Q: What does PBE give for PbZrO3 in Amm2 (-1.6% uniaxial strain along [100])?
A: The maximum first-shell bond length around lead is 2.649 Å and the average strain perpendicular to the loading direction is 0.530 %.